RPBE run on intermetallic PtIn (space group #12) (remark: −0.84 eV on another face) finished: RPBE adsorption energy of H relative to that of CH3 = -1.06 eV